Task: estimate the HSE12s result for ZrPt2Zn in P4/mmm.
Answer: average volume per atom 16.3 Å3/atom

Q: What does PBEsol give for AuPdCaP₂ in I4̄m2?
A: The electronic DOS in a window of about ±0.2 eV centered on the Fermi energy is 0.246 states/eV per atom, the G_VRH is 35.65 GPa, the Young's modulus (Voigt–Reuss–Hill average) is 96.50 GPa, the elastic stiffness coefficient c11 is 163.1 GPa, the elastic stiffness coefficient c12 is 61.58 GPa and the elastic stiffness coefficient c13 is 95.01 GPa.